Computed values

When an N vacancy (charge -1; 2.3 Å into the amorphous Si3N4 from the interface at the N face (000-1) of Al0.25Ga0.75N; nearest its centre are H at 1.2 Å, N at 1.8 Å and Si at 2.0 Å) in a stack of Si$_3$N$_4$/Al$_{0.25}$Ga$_{0.75}$N system (polar Al$_{0.25}$Ga$_{0.75}$N orientations) is calculated with PBEsol on HSE06 geometries (remark: atoms' shifts narrowly missed their lab check; one small model of the interface; includes a wider rearrangement of the stack; a bond of the stack has broken), the initial-state N 1s XPS shift produced by the defect at a single atomic site 1.8 Å from its center is -1.25 eV, the initial-state Si 2p XPS shift produced by the defect at a single atomic site 2.0 Å from its center is -1.74 eV, the initial-state Si 2p XPS shift produced by the defect at a single atomic site 2.1 Å from its center is -0.76 eV, the initial-state Si 2p XPS shift produced by the defect at a single atomic site 2.2 Å from its center is -0.08 eV, the initial-state Si 2p XPS shift produced by the defect at a single atomic site 2.4 Å from its center is -1.17 eV and the defect-induced initial-state N 1s binding-energy shift for one atom 2.6 Å from the defect center (lower-valued of 2 site types at that distance) is -0.29 eV. When an N dangling bond (backed by two Si) (charge -1; 1.3 Å into the amorphous Si3N4 from the interface; nearest its centre are N at 0.0 Å, Si at 1.7 Å and Si at 1.7 Å) in a stack of Si$_3$N$_4$ with an overlayer of SiO$_2$ (model 2) is calculated with PBEsol on HSE06 geometries (remark: atoms' shifts narrowly missed their lab check; one small model of the interface), the initial-state ΔBE(N 1s) due to the defect (single atom, higher ΔBE of 2 site types 3.1 Å from defect center) is -0.29 eV, the initial-state O 1s XPS shift produced by the defect at a single atomic site 3.4 Å from its center is -0.40 eV, the initial-state N 1s XPS shift produced by the defect at a single atomic site 3.7 Å from its center is -0.49 eV, the initial-state Si 2p XPS shift produced by the defect at a single atomic site 3.8 Å from its center is -0.35 eV, the initial-state O 1s XPS shift produced by the defect at a single atomic site 3.9 Å from its center is -0.38 eV and the initial-state Si 2p XPS shift produced by the defect at a single atomic site 3.9 Å from its center is -0.28 eV. We ran PBEsol on r2SCAN geometries on interstitial O (2.3 Å into the electrode from the electrode's outer plane; nearest its centre are O at 0.0 Å, Ti at 2.1 Å and Ti at 2.1 Å) in a stack of monoclinic HfO2(010) between TiN(001) electrodes with 3.7 more O per nm² (remark: atoms' shifts narrowly missed their lab check; one small model of the interface; includes a wider rearrangement of the stack; atoms move off their sites) and found that its mean initial-state N 1s core-electron binding energy shift (ΔCEBE) induced by the defect on 3 atoms lying 2.8 Å from its centre is 0.01 eV, its initial-state Ti 2p XPS shift produced by the defect at a single atomic site 2.8 Å from its center is -0.55 eV, its mean initial-state N 1s core-electron binding energy shift (ΔCEBE) induced by the defect on 2 atoms lying 2.9 Å from its centre is -0.05 eV, its defect-induced N 1s XPS binding energy shift in the initial-state approximation, averaged over the 2 atoms forming the lower-valued of 2 sets located 3.0 Å from the center of the defect is -0.10 eV, its initial-state ΔBE(N 1s) due to the defect (single atom, higher ΔBE of 2 site types 3.0 Å from defect center) is 0.07 eV and its initial-state N 1s XPS shift produced by the defect at a single atomic site 3.1 Å from its center is -0.12 eV. We ran PBEsol on r2SCAN geometries on an O vacancy (2.1 Å into the amorphous HfO2 from the electrode's outer plane; nearest its centre are N at 0.1 Å, Hf at 1.9 Å and Ti at 2.0 Å) in a stack of amorphous HfO$_2$/amorphous SiO$_2$ stack sandwiched between TiN(001) electrodes with 1.7 additional oxygen atoms/nm² (remark: atoms' shifts narrowly missed their lab check; one small model of the interface; includes a wider rearrangement of the stack; atoms move off their sites) and found that its initial-state N 1s XPS shift produced by the defect at a single atomic site 0.1 Å from its center is -1.30 eV, its initial-state Hf 4f XPS shift produced by the defect at a single atomic site 1.9 Å from its center is -0.33 eV, its initial-state Ti 2p XPS shift produced by the defect at a single atomic site 2.0 Å from its center is -0.39 eV, its initial-state Hf 4f XPS shift produced by the defect at a single atomic site 2.0 Å from its center is -0.22 eV, its mean initial-state O 1s core-electron binding energy shift (ΔCEBE) induced by the defect on 2 atoms lying 2.8 Å from its centre is -0.03 eV and its initial-state N 1s XPS shift produced by the defect at a single atomic site 2.8 Å from its center is -0.06 eV.